Computed values

Crystal; Case; Method; Remark; Reaction energy of the ligand's uptake [eV]
adsorbate-free CuO(111); reaction CuCl2* + NH3(g) → CuCl2(NH3)* at a top Cu atom (originally bonded to 3 O), surface unit cell of 1.39 nm²; rev-vdW-DF2//r²SCAN+rVV10; "not checked against measurements; a state may be metastable; its electronic state is in doubt; r2SCAN+rVV10 distorts this crystal's cell"; -0.65
glassy ZrF₄; reaction Zr(C2H5)3* + F* + Zn(C2H5)2(g) → Zr(C2H5)4* + ZnF(C2H5)(g) at a top Zr atom (originally bonded to 6 F), surface unit cell of 1.39 nm²; ωB97M-V//r²SCAN+rVV10; "not checked against measurements; one site of one small amorphous model"; 1.81
(100) HfF₄; reaction Hf(NH2)3* + F* + NH3(g) → Hf(NH2)4* + HF(g) at a top Hf atom (originally bonded to 6 F), surface unit cell of 1.52 nm²; r²SCAN+rVV10; not checked against measurements; 1.23
bare α-Al2O3(0001); reaction AlCl3* + NMe3(g) → AlCl3(NMe3)* at a top Al atom (originally bonded to 3 O), 1.37 nm² cell; HSE06-D3(BJ)//r²SCAN+rVV10; "not checked against measurements; a state may be metastable"; 1.30